Calculated properties

Compound  Case  Theory  Remark  E_seg^FS (substitutional site in bulk Al → most stable site on either fracture surface, negative = bound) [eV]
Ti at the Σ5 (001) twist grain boundary in fcc Al  areal solute density 1/0.80 nm⁻²  r2SCAN  not checked against measurements; may depend on the cell's size  0.01